| Crystal | Symmetry | Case | Functional | Remark | Result |
|---|---|---|---|---|---|
| Rh | Fm-3m | Au on Rh's site at the intrinsic stacking fault on (111) | r²SCAN | this method missed its lab check | change in fault energy per 1% of sites, estimated for a dilute random solid solution -0.7 mJ/m² |
| Au (gold) | Fm3̄m | Cr on Au's site at the coherent twin boundary on (111) | r²SCAN | this method missed its lab check | change in fault energy per 1% of sites, estimated for a dilute random solid solution 0.7 mJ/m² |
| Zr (zirconium) | P6₃/mmc | Cu on Zr's site at the I2 stacking fault on (0001) | r²SCAN | this method missed its lab check | change in fault energy per 1% of sites, estimated for a dilute random solid solution -7.2 mJ/m² |
| Ir | Fm-3m | Be on Ir's site at the intrinsic stacking fault on (111) | r²SCAN | this method missed its lab check | change in fault energy per 1% of sites, estimated for a dilute random solid solution -23.0 mJ/m² |
| AlP | F-43m | Sb on P's site at the intrinsic stacking fault on (111), charge 0 | r2SCAN (VASP) | not checked against measurements; no larger than its uncertainty | change in the fault energy per 1% of sites (of the P sites, estimated for a dilute random solution) -0.1 mJ/m² |
| Ag | Fm-3m | Pb on Ag's site at the intrinsic stacking fault on (111) | r2SCAN (VASP) | this method missed its lab check | change in fault energy per 1% of sites, estimated for a dilute random solid solution -1.4 mJ/m² |
| Cu (copper) | Fm3̄m | Ru on Cu's site at the intrinsic stacking fault on (111) | r²SCAN | this method missed its lab check | change in fault energy per 1% of sites, estimated for a dilute random solid solution 1.5 mJ/m² |
| Ru | P63/mmc | Li on Ru's site at the I2 stacking fault on (0001) | r²SCAN | this method missed its lab check; the reference site may not be converged | change in fault energy per 1% of sites, estimated for a dilute random solid solution -18.8 mJ/m² |
| GaP (gallium phosphide) | F4̄3m | Tl on Ga's site at the coherent twin boundary on (111), a rotation twin, charge 0 | r2SCAN (VASP) | not checked against measurements; no larger than its uncertainty | change in the fault energy per 1% of sites (of the Ga sites, estimated for a dilute random solution) -0.1 mJ/m² |
| Al (aluminum) | Fm3̄m | Se on Al's site at the intrinsic stacking fault on (111) | r2SCAN (VASP) | this method missed its lab check; a lower structure may be missing | change in fault energy per 1% of sites, estimated for a dilute random solid solution -9.6 mJ/m² |
| Os (osmium) | P6₃/mmc | Sn on Os's site at the I2 stacking fault on (0001) | r²SCAN | this method missed its lab check; the reference site may not be converged | change in fault energy per 1% of sites, estimated for a dilute random solid solution -51.6 mJ/m² |
| Re (rhenium) | P6₃/mmc | Pb on Re's site at the I2 stacking fault on (0001) | r²SCAN | this method missed its lab check; the reference site may not be converged | change in fault energy per 1% of sites, estimated for a dilute random solid solution -3.9 mJ/m² |
| AlSb (aluminum antimonide) | F4̄3m | B on Al's site at the intrinsic stacking fault on (111), charge 0 | r2SCAN (VASP) | not checked against measurements; no larger than its uncertainty | change in the fault energy per 1% of sites (of the Al sites, estimated for a dilute random solution) 0.0 mJ/m² |